r2SCAN+rVV10 shifted to the HSE06 gap predicts that AgBiNpS4 in Imma has a refractive index extrapolated to infinite wavelength of 2.73, an ε_inf of 7.44, a n at 589 nm of 3.06, a long-wavelength birefringence of 0.060, a birefringence at a wavelength of 589 nm of 0.134 and an absorption threshold for vertical transitions at α = 1 μm⁻¹ of 2.14 eV.
DFT-r2SCAN predicts that Sb-121 Moessbauer spectrometry of Cd2ScSbO6 in R3 has a Sb Mössbauer shift δ (w.r.t. InSb) of 8.29 mm/s, a Sb quadrupole coupling constant of -0.17 mm/s, an electric field gradient Vzz at Sb of 0.38 ×10²¹ V/m² and a ηQ(Sb) of 0.00.
DFT-r2SCAN predicts that Ba2MgAg6Zn in C2/m has an interband contribution to ε2 at 0.5 eV of 77, an interband contribution to ε2 at 0.75 eV of 45, an interband contribution to ε2 at 1 eV of 41, an interband contribution to ε2 at 1.25 eV of 30, an interband contribution to ε2 at 1.5 eV of 22 and an interband contribution to ε2 at 2 eV of 12.
r2SCAN+rVV10 predicts that galena (PbS) in Fm-3m has a pressure coefficient of the band gap dE_g/dP of -63.6 meV/GPa, a theoretical dE_g/d ln V of 3.85 eV, a theoretical dE_g^dir/d ln V of 3.85 eV and an inverse volume compressibility of 60.6 GPa. When it is measured, the pressure slope of the gap is -91.5 meV/GPa (conduction minimum at L) and the bulk modulus is 52.8 GPa.